First-principles data

The (100) surface of MgHg4S5 (space group I-4m2) was studied in r2SCAN, where its specific surface energy equals 0.3 J m-2.